Calculated properties

We ran HISS on MgMn3SeTe3 (C2, no. 5) and found that its magnetic moment is 0.00 μB/atom.
When Ca2PbSb2 (Immm, no. 71) is calculated with LDA, the E_f is -0.74 eV per atom.